- MoP2 (No. 36), substitutional Ag impurity at the Mo site, 25% Ag-doped: DFT-PBEsol N(E) within ~0.4 eV of EF 0.327 states/eV per atom
- SnAg8 (No. 139), substitutional Pb impurity at the Ag site (next to 10 Ag and 2 Sn), 1-in-24 replacement: DFT-r2SCAN N(E) within ~0.4 eV of EF 0.263 states/eV per atom
- PdRhIrFe (No. 99): mBEEF N(E) within ~0.4 eV of EF 0.937 states/eV per atom, highest spin moment of any atom 3.194 Bohr magnetons
- Pd6Ca2Sb (No. 12): rMS-RPBEl N(E) within ~0.4 eV of EF 0.457 states/eV per atom